Calculated properties

According to GW (G₀W₀@PBE), ordered Zr0.5Ti0.5Cl4 in P2 has a computed electronic band gap of 5.00 eV. According to r2SCAN, GeZnO2 in P3m1 has a volume per atom of 15.2 Å³/atom. According to MACE-MPA-0 (machine-learned potential), Ge5Si2C in P3m1 (-1.5% uniaxial strain along [11-20]) has a total energy per atom referenced to zero strain of 1.369 meV atom⁻¹ and a uniaxial stress (tension positive) of -1.453 GPa. At the HSE06 level, YGa5N6 in P-3m1 shows a computed electronic band gap of 1.71 eV.